| Crystal | Space group | System | Theory | Remark | Result |
|---|---|---|---|---|---|
| antipolar o-ZrO2 (010) film (Pbca, freestanding, 5 cation layers thick) | - | indexing cell: 10.1 × 5.3 × 5.1 Å, adsorbates: none | r²SCAN+rVV10 | not checked against measurements | interlayer spacing between cation layers 1 and 2 (numbered from the surface, averaged over both faces) 2.522 Å; interlayer spacing between cation layers 2 and 3 (numbered from the surface, averaged over both faces) 2.649 Å |
| gas-phase reaction YCl2(NCO) → YCl2 + NCO | - | - | a collision-limit estimate on PBE0-D3(BJ) | not checked against measurements | log10 of the upper limit to the high-pressure-limit rate constant (s⁻¹) at 200 °C -37.8; log10 of the upper limit to the high-pressure-limit rate constant (s⁻¹) at 300 °C -28.0; log10 of the upper limit to the high-pressure-limit rate constant (s⁻¹) at 400 °C -21.1 |
| Cl transfer from ScCp2Cl* to AlH(CH3)2* to form ScCp2* and AlH(CH3)2Cl* on Al/Sc-terminated Al3Sc(111) | - | - | harmonic transition-state theory on r²SCAN+rVV10//rev-vdW-DF2 | the same calculation in rev-vdW-DF2 missed its lab check on barriers; the path may rise further; only an estimate, as no saddle converged; further bonds break past the saddle | log₁₀(k_1/s⁻¹), forward step, per site with θ = 1 for each adsorbed reactant, T = 200 °C 5.1; log₁₀(k_1/s⁻¹), forward step, per site with θ = 1 for each adsorbed reactant, T = 300 °C 6.5; log₁₀(k_1/s⁻¹), forward step, per site with θ = 1 for each adsorbed reactant, T = 400 °C 7.4; log10 of the reverse reaction rate per site in s⁻¹ at unit coverages and 300 °C 7.8 |
| SiH3 adsorbed on Co(0001) | - | - | r²SCAN+rVV10//rev-vdW-DF2 | the same calculation in rev-vdW-DF2 missed its lab check | formation energy referenced to gas-phase SiH4 and H2 -1.66 eV |
| C5H5N adsorbed on clean Pd(111) | - | molecularly adsorbed at 0.95 per nm² | r²SCAN+rVV10 | - | shortest bond from adsorbate C to surface Pd 2.19 Å; shortest bond from adsorbate N to surface Pd 2.14 Å; largest change in C-C bond length on adsorption 0.054 Å; largest Δr(C–N) upon adsorption 0.044 Å |
| zincblende GeSi | - | calcium incorporated on the germanium sublattice (Ca_Ge), ordered supercell, defect charge -2, Ca displaced from the lattice site after relaxation, defect density 1e20 cm^-3, excluding scattering by free carriers | HSE06 (partly with r²SCAN force constants) + T-matrix and Boltzmann transport | the same calculation in r2SCAN missed its lab check on dopants that give free carriers; from a small supercell, whose images affect the defect strongly; the real, disordered material conducts heat much less well | lattice thermal conductivity κ_L at 200 K 44.3 W/m-K; lattice thermal conductivity κ_L at 400 K 26.9 W/m-K; lattice thermal conductivity κ_L at 600 K 20.9 W/m-K |
| O-deficient site (V_O) with 2 H added, close to the a-SiO2/a-InGaZnO4 interface | - | distance from interface 1 into the amorphous InGaZnO4: 1.3 Å | r²SCAN | one site in one model; a lower structure may be missing; the passivant doesn't stay bonded at the defect; includes a wider rearrangement of the stack; an unsure charge correction; not checked against measurements | E_b (positive = bound) vs. 2 isolated interstitial H atoms 6.0 Å into a-InGaZnO4, E_F at the VBM of a-InGaZnO4 -0.40 eV; H binding energy, positive when bound, referenced to 2 separate H_i 6.0 Å into a-InGaZnO4, E_F at mid-gap of a-InGaZnO4 -0.40 eV; BE (positive if bound) vs. 2 separate interstitial H 6.0 Å into a-InGaZnO4, E_F set at the a-InGaZnO4 CBM -0.40 eV |
| GaN | No. 186 | B4 structure, fully relaxed (pure) shear in the (11-20)[0001] system | r²SCAN | past the first instability in r2SCAN | interatomic distance of the most elongated Ga-N neighbor pair at 35% applied shear strain 2.099 Å; interatomic distance of the most elongated Ga-N neighbor pair at 36.8% applied shear strain 2.109 Å; interatomic distance of the most elongated Ga-N neighbor pair at 38.5% applied shear strain 2.125 Å; interatomic distance of the most elongated Ga-N neighbor pair at 39.4% applied shear strain 2.128 Å |
| CuCl2 (001) surface | - | top Cu atom (originally bonded to 4 Cl) carrying 1 I (the surface has 1 Cl fewer), surface area of 1.67 nm² per cell | r²SCAN+rVV10 | a lower magnetic state may exist | atomic charge of Cu from Bader analysis 0.91 e; outward atomic displacement of Cu 0.12 Å; length of the shortest bond between Cu and a surface atom 2.26 Å; residual coordination number of the Cu atom to the surface 3 |
| ZnO (P63mc) with Nb on 2.08% of the Zn sites (8.8×10²⁰ cm⁻³) | - | periodic array of neutral dopants, at the undoped r2SCAN lattice, site symmetry m, no spin-orbit coupling | LAK on r²SCAN geometries | not checked against measurements; another form is close in energy, and other methods may prefer it | mean energy of the second-lowest majority-spin Nb d level in the conduction band (above the valence band edge) 2.90 eV; bottom of the second-lowest majority-spin Nb d level in the conduction band (above the valence band edge) 2.83 eV; top of the second-lowest majority-spin Nb d level in the conduction band (above the valence band edge) 2.91 eV; filling of the second-lowest majority-spin Nb d level in the conduction band 20 %; share on Nb of the second-lowest majority-spin Nb d level in the conduction band 75 % |
| monoclinic (P21/c) HfO2 with Al on 12.5% of the cation sites and compensating vacancies on 3.12% of the O sites, with the dopants clustered on neighbouring sites | - | stress-free, Hf28Al4O62 cell | r²SCAN+rVV10 | - | mean Z* of Al 3.33 e; mean Z* of Hf 5.02 e; mean Z* of O -2.48 e |
| SnRhHf | No. 189 | cell and coordinates from the r²SCAN meta-GGA | PBEsol + Boltzmann transport with a constant mean free path | the same calculation in r2SCAN missed its lab check; so anisotropic that a polycrystal's value can lie far from the mean; numerically unsure, as it hardly conducts in one direction | Hall carrier density at 295 K from the absolute value of the average Hall coefficient 0.195 ×10²² cm⁻³ |